Calculated properties

Within r2SCAN+U+rVV10, Rb3Fe2Cl9 [P-3m1] is found to have a hole mass (in the ab plane) of 2.2 m_e and a hole mass (along c) of 3.5 m_e. Within r2SCAN, Ca4Cu3Ag [Pmm2] is found to have a wavelength (dip in reflectance) of 660 nm and a reflectance (dip in reflectance) of 64 %. Within r2SCAN, Sc2MgPd4Ga [R-3m] is found to have a mean Bader charge (Sc) of 1.64 e, a mean Bader charge (Mg) of 1.57 e, a mean Bader charge (Pd) of -1.26 e and a mean Bader charge (Ga) of 0.19 e. Within r2SCAN, Mg2InSn3 [P4/mmm] is found to have a shear modulus of 8.5 GPa, a Young's modulus of 24.0 GPa, a Poisson ratio of 0.41, a density of 5.78 g/cm³, a hydrostatic bulk modulus of 45.3 GPa and a universal anisotropy index of 0.96. Within r2SCAN, Ca2CuZn [P4/mmm] is found to have a mean Bader charge (Ca) of 1.29 e, a mean Bader charge (Cu) of -1.34 e and a mean Bader charge (Zn) of -1.23 e. The Mössbauer hyperfine parameters of 193Ir in Sr2RhIrO8 [P-1] was studied in r2SCAN, where its isomer shift against Ir metal (Ir) equals 1.72 mm/s. Within r2SCAN+rVV10, PrNpO2I2 [P4mm] is found to have a net moment without 4f moments of 0.00 μB per formula unit. Within r2SCAN, La2Sc2Ge2O [I4/mmm] is found to have a quadrupole coupling size (Sc) of 14.0 MHz, a highest NQR line (Sc) of 3.01 MHz, a field gradient Vzz (Ge) of 0.33 ×10²¹ V/m², a field gradient's asymmetry (Ge) of 0.00, a quadrupole coupling size (Ge) of 1.54 MHz and a highest NQR line (Ge) of 0.257 MHz. Within HSE06, Re2PCl13 [P21/m] is found to have a calculated band gap of 2.77 eV. Within r2SCAN, Zr4CoNiP2 [Pm] (remark: metallic, and in good metals electrons carry most of the heat) is found to have a bulk over shear modulus of 1.73, a longitudinal sound speed of 6.37 km/s, a transverse sound speed of 3.64 km/s, a mean sound speed of 4.05 km/s, a Debye temperature of 472 K and a minimum lattice thermal conductivity of 1.2 W/(m K). Within r2SCAN, Sr5Rh3 [P63/mcm] is found to have a states at the Fermi level of 0.50 per eV per atom. Within r2SCAN+rVV10, Ba2ZnBiP [P21/m] is found to have an electron density of states mass of 1.9 m_e, an effective density of conduction states at 300 K of 6.3e+19 per cm³, a distance to the next conduction band of 0.00 eV, a hole mass of 0.19 m_e, a hole density of states mass of 0.37 m_e and an effective density of valence states at 300 K of 5.6e+18 per cm³. Within r2SCAN+rVV10, Sr2SnS3 [C2/c] is found to have a volume of 26.6 Å³/atom. Within r2SCAN, SrPdPtIn [R3m] is found to have a states at Fermi level with spin-orbit coupling of 0.43 per eV per atom. strontium copper borate (SrCu2(BO3)2) [I4/mcm] was studied in r2SCAN, where its mean Bader charge (Sr) equals 1.69 e, its mean Bader charge (Cu) equals 1.17 e, its mean Bader charge (B) equals 2.41 e and its mean Bader charge (O) equals -1.47 e. Within r2SCAN, MgTiPt2Sb2 [I-42d] is found to have a calculated least direct gap with spin-orbit coupling of 0.72 eV. Cs2VF6 [Immm] was studied in r2SCAN+U, where its mean Bader charge (Cs) equals 0.94 e, its mean Bader charge (V) equals 2.42 e and its mean Bader charge (F) equals -0.72 e. V(SO4)F3 [Pbcn] was studied in r2SCAN+rVV10 shifted to the HSE06 gap, where its refractive index at long wavelengths equals 1.98, its electronic permittivity equals 3.91, its refractive index at 589 nm equals 2.34, its birefringence at long wavelengths equals 0.374, its birefringence at 589 nm equals 0.961 and its onset of direct absorption at 1 per μm equals 2.05 eV. Sr2CuMnO3S [P4/nmm] was studied in r2SCAN, where its mean spins with what they induce (Mn) equals 4 μB. CoGa2IO8 [Cmmm] was studied in r2SCAN, where its nearest neighbours (Ga–O) equals 1.87 Å, its nearest neighbours (Co–O) equals 1.88 Å and its nearest neighbours (I–O) equals 1.89 Å. Within r2SCAN, NiRuSi2 [P21] is found to have a quadrupole coupling size (Ru) of 19.7 MHz and a highest NQR line (Ru) of 5.54 MHz. RbSO3F [Pnma] was studied in r2SCAN, where its electrons per atom (filled shells, F 2p) equals 5.5 and its band centre from the valence band top (filled shells, F 2p) equals -4.73 eV. Within r2SCAN+rVV10, Cs4Os2OCl10 [Pbca] is found to have a hole mass (along b) of 23 m_e, a hole mass (along a) of 27 m_e and a hole mass (along c) of 40 m_e. Within r2SCAN, GeV4Se4S4 [F-43m] is found to have a mean Bader basin volume (Ge) of 16.3 Å³, a mean Bader basin volume (V) of 10.0 Å³, a mean Bader basin volume (Se) of 26.6 Å³ and a mean Bader basin volume (S) of 22.8 Å³.